First-principles data

ZrGa3 (space group I4/mmm), (100) surface, 7.7 Å film by PBE (remark: doubtful: the cell isn't fully relaxed) -> density of states within about 0.2 eV of the Fermi energy 0.711 states/eV per atom
WMo (space group P2$_{1}$/m) by AM05 -> density of states within about 0.2 eV of the Fermi energy 0.530 states/eV per atom, ⟨v$_{F}$⟩ 7.210 10⁵ m/s
orthorhombic Cu2GeSe3 (space group Imm2), (010) surface, 11.9 Å film by PBE (remark: doubtful) -> density of states within about 0.2 eV of the Fermi energy 0.149 states/eV per atom
RuIrNiCu(110) surface (space group Pmm2), t$_{film}$ = 8.7 Å by PBEsol -> density of states within about 0.2 eV of the Fermi energy 1.171 states/eV per atom